a-Ga-Zn-O (cation ratio Ga:Zn = 1:1), Ga atom (bonded to 4 O at 1.84 to 1.87 Å) (the lower in coupling of 2 such), melt-quench model no. 6, without defects / HSE06 on r²SCAN geometries (remark: such values missed their lab check; a learned potential made the glass) / C_Q(⁷¹Ga) -11.9 MHz
amorphous-phase Ga2O3, Ga atom (bonded to 5 O; to 4 O without the defect; 3.43 Å from the defect) at an O vacancy (charge +2; the missing O was bonded to 3 Ga; nearest metals Ga at 1.9 Å, Ga at 1.9 Å, Ga at 2.0 Å, Ga at 3.1 Å and Ga at 3.2 Å) / HSE06 on r²SCAN geometries (remark: such values missed their lab check; a learned potential made the glass) / C_Q(⁷¹Ga) 15.1 MHz
amorphous In-Ga oxide (In:Ga = 1:1), Ga atom (bonded to 4 O; to 5 O without the defect; 2.42 Å from the defect) at an O vacancy holding one H (charge +1; as H on metal; the missing O was bonded to 3 In and 1 Ga; nearest metals In at 2.0 Å, In at 2.1 Å, Ga at 2.4 Å, In at 2.6 Å and In at 3.8 Å) / LAK on r²SCAN geometries (remark: such values missed their lab check; a learned potential made the glass) / C_Q(⁷¹Ga) 27.3 MHz
a-Ga-Zn-O (cation ratio Ga:Zn = 2:1), Ga atom (bonded to 5 O; 2.60 Å from the defect) at interstitial H (charge +1; as a hydroxyl; nearest metals Ga at 2.3 Å, Ga at 2.4 Å, Ga at 2.6 Å, Zn at 2.6 Å and Zn at 3.0 Å) / r²SCAN (remark: such values missed their lab check; a learned potential made the glass) / C_Q(⁷¹Ga) -23.9 MHz / asymmetry parameter η of the electric field gradient tensor 0.37
a-In-Ga-O (cation ratio In:Ga = 1:2), Ga atom (bonded to 4 O at 1.81 to 1.90 Å), melt-quench model no. 3, without defects / r²SCAN (remark: such values missed their lab check; a learned potential made the glass) / C_Q(⁷¹Ga) 21.1 MHz / asymmetry parameter η of the electric field gradient tensor 0.35
a-In-Ga-O (cation ratio In:Ga = 1:5), Ga atom (bonded to 5 O at 1.84 to 2.08 Å), melt-quench model no. 7, without defects / r²SCAN (remark: such values missed their lab check; a learned potential made the glass; the sign means little, as η is near 1) / C_Q(⁷¹Ga) -21.6 MHz / asymmetry parameter η of the electric field gradient tensor 0.90
amorphous Ga-Zn oxide (Ga:Zn = 5:1), Ga atom (bonded to 4 O; 3.00 Å from the defect) at interstitial H (charge -1; as H on metal; nearest metals Ga at 1.6 Å, Ga at 2.3 Å, Ga at 2.6 Å, Ga at 3.0 Å and Ga at 3.2 Å) / LAK on r²SCAN geometries (remark: such values missed their lab check; a learned potential made the glass; usually not the lowest form at this charge) / C_Q(⁷¹Ga) 16.7 MHz
a-In–Ga–Zn–O with cation ratio In:Ga:Zn = 1:4:1, Ga atom (bonded to 4 O; 2.30 Å from the defect) at an O vacancy with one H 3.1 Å away (charge -1; as H on metal; the missing O was bonded to 3 Ga; the metals nearest to the vacant site are Ga at 1.6 Å, Ga at 2.3 Å, Ga at 2.6 Å, Ga at 3.0 Å and Zn at 3.2 Å) / LAK on r²SCAN geometries (remark: such values missed their lab check; a learned potential made the glass; it may ionize in a larger cell; metals trap two of the electrons, and in HSE06 such forms are almost never as stable as charge +1; includes a lasting rearrangement of the glass) / C_Q(⁷¹Ga) -14.6 MHz
amorphous In-Ga oxide (In:Ga = 2:1), Ga atom (bonded to 4 O; 3.00 Å from the defect) at an O vacancy (charge 0; the missing O was bonded to 1 In and 2 Ga; nearest metals In at 1.8 Å, Ga at 1.8 Å, Ga at 2.7 Å, Ga at 3.0 Å and In at 3.6 Å) / HSE06 on r²SCAN geometries (remark: such values missed their lab check; a learned potential made the glass; the structure isn't a minimum in HSE06; it may ionize in a larger cell) / C_Q(⁷¹Ga) 25.6 MHz
a-In–Ga–Zn–O with cation ratio In:Ga:Zn = 1:3:6, Ga atom (with a share of the trapped electrons; neighbours O at 1.86, 1.88 and 1.90 Å; nearest metal Zn at 2.45 Å; 1.64 Å from the defect) at an O vacancy (charge 0; the missing O was bonded to 1 Ga and 3 Zn; nearest metals Zn at 1.5 Å, Ga at 1.6 Å, Zn at 2.0 Å, Zn at 2.7 Å and Zn at 3.5 Å) / LAK on r²SCAN geometries (remark: such values missed their lab check; a learned potential made the glass) / C_Q(⁷¹Ga) 14.9 MHz / asymmetry parameter η of the electric field gradient tensor 0.43
amorphous In-Ga-Zn oxide (In:Ga:Zn = 1:1:4), Ga atom (with a share of the trapped electrons; neighbours O at 1.88, 1.90 and 1.92 Å; nearest metal In at 2.58 Å; 1.55 Å from the defect) at an O vacancy with one H 4.2 Å away (charge -1; as H on metal; the missing O was bonded to 1 In and 3 Zn; the metals nearest to the vacant site are Ga at 1.5 Å, In at 1.8 Å, Zn at 2.5 Å, Zn at 2.6 Å and Zn at 3.3 Å) / HSE06 on r²SCAN geometries (remark: such values missed their lab check; a learned potential made the glass; metals trap two of the electrons, and in HSE06 such forms are almost never as stable as charge +1) / C_Q(⁷¹Ga) -22.7 MHz / asymmetry parameter η of the electric field gradient tensor 0.72
a-In–Ga–Zn–O with cation ratio In:Ga:Zn = 3:1:1, Ga atom (bonded to 5 O; 3.28 Å from the defect) at an O vacancy holding one H (charge +1; as H on metal; the missing O was bonded to 3 In; nearest metals In at 2.0 Å, In at 2.1 Å, In at 2.3 Å, Zn at 2.8 Å and Ga at 3.3 Å) / r²SCAN (remark: such values missed their lab check; a learned potential made the glass; includes a lasting rearrangement of the glass) / C_Q(⁷¹Ga) -9.9 MHz / asymmetry parameter η of the electric field gradient tensor 0.75
amorphous In-Ga-Zn oxide (In:Ga:Zn = 2:3:1), Ga atom (bonded to 4 O at 1.81 to 1.85 Å), defect-free, quenched sample 7 / r²SCAN (remark: such values missed their lab check; a learned potential made the glass) / C_Q(⁷¹Ga) 17.1 MHz / asymmetry parameter η of the electric field gradient tensor 0.33
a-Ga-Zn-O (cation ratio Ga:Zn = 1:2), Ga atom (bonded to 4 O at 1.80 to 1.88 Å) (the 2nd highest in coupling of 3 such), melt-quench model no. 4, without defects / HSE06 on r²SCAN geometries (remark: such values missed their lab check; a learned potential made the glass) / C_Q(⁷¹Ga) 15.0 MHz
amorphous In-Ga-Zn oxide (In:Ga:Zn = 10:1:1), Ga atom (with a share of the trapped electrons; neighbours O at 1.82, 1.85 and 1.88 Å; nearest metal In at 2.69 Å; 4.02 Å from the defect) at interstitial H (charge -1; as a hydroxyl; nearest metals In at 2.6 Å, In at 2.6 Å, In at 2.8 Å, In at 2.9 Å and Zn at 2.9 Å) / LAK on r²SCAN geometries (remark: such values missed their lab check; a learned potential made the glass; metals trap two of the electrons, and in HSE06 such forms are almost never as stable as charge +1; includes a lasting rearrangement of the glass) / C_Q(⁷¹Ga) 14.2 MHz / asymmetry parameter η of the electric field gradient tensor 0.29